First-principles data

We ran a learned potential, on slabs that it relaxed and DFT didn't on Cu2YCsP2 (P-3m1) (face: (0 0 1)) and found that its average surface energy of the equilibrium crystal shape from slabs relaxed with a machine-learned potential rather than DFT is 0.71 J m⁻², its percentage area of the dominant form in the equilibrium habit, from slabs optimised with a machine-learned interatomic potential and not DFT is 36 %, its Wulff shape flatness (MLIP-relaxed slabs, no DFT relaxation) is 1.66, its equilibrium crystal shape (ECS) elongation from MLFF-relaxed slabs without DFT relaxation is 1, its sphericity Ψ of the Wulff construction from slabs optimized with a machine-learned interatomic potential and not with DFT is 0.89 and its relative area of the {001} form in the equilibrium morphology (slabs optimised with a machine-learning force field, not by DFT) is 36 %.